Task: estimate the HSE06//r²SCAN+rVV10 result for initially bare amorphous InGaZnO4, after adsorbing 1.7 HCl per nm² (1.16 nm² cell) (remark: a rebuilt layer, which a real surface needn't reach; one patch of a glass that a learned potential made).
Answer: shift of the vacuum level from the unmodified surface (against the potential deep in the slab) 0.23 eV

Q: What does rev-vdW-DF2//r²SCAN+rVV10 give for HF-adsorbed MgO(100) (surface density 2.8 HF nm⁻², no preadsorbed species) (1.41 nm² surface cell) (remark: a rebuilt layer, which a real surface needn't reach)?
A: The shift of the vacuum level from the unmodified surface (against the potential deep in the slab) is 0.61 eV.

Task: estimate the RPBE//r²SCAN+rVV10 result for an initially adsorbate-free β-Si3N4(0001) surface in a rearranged configuration, with N atoms replaced at an areal density of 1.3 nm⁻², each by 3 Cl (1.50 nm² surface cell) (remark: a rebuilt layer, which a real surface needn't reach).
Answer: shift of the vacuum level from the unmodified surface (against the potential deep in the slab) 0.31 eV

Q: What does HSE06//r²SCAN+rVV10 give for hydroxylated anatase TiO2(001) with 4.7 singly coordinated OH per nm², after adsorbing 6.2 HCl per nm² (1.28 nm² surface cell)?
A: The shift of the vacuum level from the unmodified surface (against the potential deep in the slab) is 0.13 eV.

Q: What does rev-vdW-DF2//r²SCAN+rVV10 give for Si0.5Ge0.5(100)-(2×1), with one H on each dimer atom, after replacing 1.6 H per nm² by Cl (1.23 nm² cell) (remark: one random arrangement of the alloy; r2SCAN+rVV10 missed its lab check on level shifts)?
A: The shift of the vacuum level from the unmodified surface (against the potential deep in the slab) is 0.35 eV.

Task: estimate the RPBE//r²SCAN+rVV10 result for the (0001) surface of GaN, three quarters of its topmost gallium atoms capped by OH and the remainder by H2O, following adsorption of 7.6 HF per square nanometer (1.05 nm² surface cell) (remark: a rebuilt layer, which a real surface needn't reach; the polar slab has an unscreened field; the starting surface has a lower form).
Answer: shift of the vacuum level from the unmodified surface (against the potential deep in the slab) 0.82 eV

Q: What does RPBE//r²SCAN+rVV10 give for a rearranged, initially bare monoclinic HfO2(001) surface at an adsorbed HBr coverage of 5.7 nm⁻² (1.05 nm² surface cell) (remark: a rebuilt layer, which a real surface needn't reach)?
A: The shift of the vacuum level from the unmodified surface (against the potential deep in the slab) is 0.12 eV.

Task: estimate the RPBE//r²SCAN+rVV10 result for hydroxylated low-quartz SiO2(0001) with 9.7 × 10^14 cm⁻² geminal silanols, after adsorbing 2.8 × 10^14 cm⁻² HCl (1.44 nm² surface cell).
Answer: shift of the vacuum level from the unmodified surface (against the potential deep in the slab) 0.49 eV

Task: estimate the rev-vdW-DF2//r²SCAN+rVV10 result for hydroxylated α-Al2O3(0001) with 15.3 bridging OH/nm², after substitution of 0.7 OH/nm² by Br (1.37 nm² surface cell).
Answer: shift of the vacuum level from the unmodified surface (against the potential deep in the slab) 0.99 eV

Task: estimate the HSE06//r²SCAN+rVV10 result for HF-adsorbed AlN(10-10) (surface density 4.3 HF nm⁻², no preadsorbed species) (0.93 nm² surface cell).
Answer: shift of the vacuum level from the unmodified surface (against the potential deep in the slab) 1.68 eV

Q: What does RPBE//r²SCAN+rVV10 give for initially bare wurtzite ZnO(10-10), after adsorbing 6.0 HF per nm² (1.34 nm² cell) (remark: a rebuilt layer, which a real surface needn't reach)?
A: The shift of the vacuum level from the unmodified surface (against the potential deep in the slab) is 0.85 eV.

Task: estimate the RPBE//r²SCAN+rVV10 result for (111)-oriented bixbyite Y2O3 hydroxylated to 3.1 bridging OH per nm² and then covered with 0.5 adsorbed HF per nm² (1.94 nm² surface cell).
Answer: shift of the vacuum level from the unmodified surface (against the potential deep in the slab) 0.06 eV

Q: What does r²SCAN+rVV10 give for a rearranged form of fluorinated β-Ga2O3(010), with terminal F and bridging F, after replacing 2.9 O per nm² by 2 F each (1.37 nm² surface cell) (remark: a rebuilt layer, which a real surface needn't reach)?
A: The shift of the vacuum level from the unmodified surface (against the potential deep in the slab) is -0.06 eV.

Task: estimate the RPBE//r²SCAN+rVV10 result for F-exchanged Si(100)-(2×1):Cl (one Cl per dimer atom) with 3.4 Cl per nm² converted to F (1.18 nm² surface cell) (remark: r2SCAN+rVV10 missed its lab check on level shifts).
Answer: shift of the vacuum level from the unmodified surface (against the potential deep in the slab) 0.22 eV

Task: estimate the RPBE//r²SCAN+rVV10 result for HCl-adsorbed InP(110) (surface density 6.1 HCl nm⁻², no preadsorbed species) (1.47 nm² surface cell) (remark: a rebuilt layer, which a real surface needn't reach; r2SCAN+rVV10 missed its lab check on level shifts).
Answer: shift of the vacuum level from the unmodified surface (against the potential deep in the slab) 0.89 eV

Task: estimate the RPBE//r²SCAN+rVV10 result for 4H-SiC(0001) with 1 ML of OH atop Si, after OH-to-Cl exchange at 1.0 sites per nm² (0.98 nm² surface cell) (remark: on the hexagonally stacked one of this polytype's two terraces; r2SCAN+rVV10 missed its lab check on level shifts; the starting surface has a lower form).
Answer: shift of the vacuum level from the unmodified surface (against the potential deep in the slab) 0.15 eV